Calculated properties

compound	space group	system	method	bulk elastic modulus [GPa]
TlGaF6	R-3, rhombohedral	fixed InGaF6 cell	GGA-PBEsol	34